Simulation summary

When CV2 (Pbcn) (+1% uniaxial strain along [100]) is calculated with DFT-r2SCAN, the distance from vanadium to the furthest atom in its first coordination sphere is 2.038 angstrom and the mean transverse normal strain is -0.270 %.
We ran DFT-PBEsol on Gd3RuO7 (Cmcm) (-1.5% biaxial strain in the (010) plane) and found that its maximum atom-resolved spin moment is 6.796 Bohr magnetons, its strain energy is 6.628 meV atom⁻¹ and its average in-plane stress (tensile positive) is -5.326 GPa.
We ran AM05 on PbZn4S5 (I-4m2) and found that its calculated E_gap is 1.21 eV.
When TaMo2C2 (R-3m) is calculated with SCAN+rVV10 (remark: doubtful: it includes the strain energy of another functional's geometry), the enthalpy of formation is -0.26 eV per atom.
When Ti3NbFe2 (P4/mmm) is calculated with DFT-r2SCAN, the volume per atom is 14.3 Å³ per atom.
We ran DFT-PBEsol on ZnCdMnNbO6 (P1) (no spin) and found that its volume per atom is 10.5 Å³ per atom.
When ordered HgSe0.125Te0.875 (Pmm2) is calculated with DFT-PBEsol, the enthalpy of formation is -0.15 eV per atom.
When W2Cr3N5 (P-6m2) is calculated with DFT-r2SCAN, the enthalpy of formation is -0.35 eV per atom.